Computed values

Task: estimate the PBEsol+D3 result for Ga2Al2Se3S (space group P3m1) (at 4 GPa).
Answer: cell volume per atom 21.5 Å^3/atom

Q: What does HISS give for NiCaSi2 (space group Cmmm)?
A: The B0 is 106 GPa.

Q: What does SevenNet-0 (machine-learned potential) give for V6WRu (space group P4/mmm)?
A: The E_f is -0.23 eV per atom.

Task: estimate the DFT-PBEsol result for Al3Ti5 (space group Cmmm).
Answer: cell volume per atom 16.0 Å^3/atom

Q: What does DFT (r2SCAN) give for Ca4P2BrI (space group R-3m)?
A: The E_f is -1.77 eV per atom.

Task: estimate the MS0 result for NbB (space group Pnma) (remark: doubtful: it includes the strain energy of another functional's geometry).
Answer: E_f -0.74 eV per atom

Q: What does DFT (LDA) give for SnGeS2 (space group P4/mmm)?
A: The B0 is 69 GPa.

Q: What does r²SCAN+SOC give for MnAu3NaTe4 (space group P-43m) (on the lattice of NaAu3TiTe4)?
A: The magnetic moment per atom is 0.38 μB/atom.